DFT results

When P substituting for S in FeSeS [P21/c] (1 in 8) is calculated with DFT-PBEsol (remark: doubtful: the moment doesn't fit the electron count, so bands are partly filled on this k-mesh), the total spin moment per cell is 0.889 μ_B and the largest on-site spin moment is 0.402 μ_B.